Calculated properties

crystal & case & functional & remark & reverse E_a relative to isolated adsorbed products [eV] \\
\hline
splitting of surface-bound Si₂H₆ into 2 surface-bound SiH₃ fragments on molybdenum(110) with a pre-existing fluorine coverage of 7.1 atoms per nm² & surface cell area 1.12 nm² & optB88-vdW//rev-vdW-DF2 & the same calculation in rev-vdW-DF2 missed its lab check on clean surfaces' barriers; the layer rearranges into a higher form than its reference, and a lower one may exist; an adsorbed state may be short-lived; further bonds break past the saddle & 0.93 \\